CuSiSr2 (space group R3m), (11-20) surface plane, film 8.3 angstroms in thickness by PET-OMAD-S (machine-learned potential) => specific surface energy 0.67 J/m2
PPtRu (space group F-43m), (110) surface plane, film 3.9 angstroms in thickness by r²SCAN+SOC => specific surface energy 1.91 J/m2
MgCuP (space group P4/nmm), (001) surface, 18.3 Å film by LDA (remark: doubtful: it includes the strain energy of another functional's geometry) => specific surface energy 0.91 J/m2
FeO6Sb2 (space group P42/mnm), (100) surface plane, film 4.7 angstroms in thickness by LDA (remark: doubtful: it includes the strain energy of another functional's geometry) => specific surface energy 1.29 J/m2
InNOZn (space group Pca21), (100) surface plane, film 8.8 angstroms in thickness by HSE06 => specific surface energy 1.15 J/m2
CuHfZn (space group P-6m2), (11-20) surface plane, film 10.7 angstroms in thickness by r²SCAN+SOC => specific surface energy 1.93 J/m2
ZrAu2Al (space group P63/mmc), (10-10) surface, 3.8 Å film by EAM (force field) => specific surface energy 1.32 J/m2
NbNiTa (space group Fmmm), (110) surface plane, film 4.2 angstroms in thickness by r2SCAN => specific surface energy 2.64 J/m2
Co3Zn (space group P-6m2), (11-20) surface, 3.8 Å film by HSE06 (remark: doubtful: it includes the strain energy of another functional's geometry) => specific surface energy 1.49 J/m2
AlPdRhZn (space group P4mm), (110) surface plane, film 4.3 angstroms in thickness by BEEF-vdW (remark: doubtful: it includes the strain energy of another functional's geometry) => specific surface energy 1.52 J/m2
AgCoCu2 (space group R3m), (11-20) surface plane, film 3.9 angstroms in thickness by EAM (force field) => specific surface energy 1.56 J/m2
Co2Al3 (space group I4/mmm), (001) surface, 14.1 Å film by HSE06 (remark: doubtful: it includes the strain energy of another functional's geometry) => specific surface energy 1.29 J/m2
AlAs6In5 (space group P31m), (10-10) surface plane, film 6.4 angstroms in thickness by PBEsol => specific surface energy 0.54 J/m2
AlIn4Ti5 (space group P4/mmm), (101) surface plane, film 8.7 angstroms in thickness by PET-OMAD-S (machine-learned potential) => specific surface energy 1.66 J/m2
CN2Zr6 (space group P-31m), (10-10) surface plane, film 4.9 angstroms in thickness by MACE-MPA-0 (machine-learned potential) => specific surface energy 1.85 J/m2
YNiAl3 (space group Pnma), (001) surface, 15.8 Å film by PET-OMat-S (machine-learned potential) => specific surface energy 1.52 J/m2